TiMnIrZn in F-43m by mBEEF → net magnetic moment μ 0.95 μB/atom
manganese iron germanide (MnFe2Ge) in Fm-3m, (110) surface, film 4.0 angstroms in thickness by LDA → net magnetic moment μ 2.08 μB/atom
Hf2WTiO8 in Imm2 by HSE06 → net magnetic moment μ 0.17 μB/atom
WCo2Pt intermetallic in I-4m2, (100) surface, film 7.3 angstroms in thickness by r2SCAN → net magnetic moment μ 0.70 μB/atom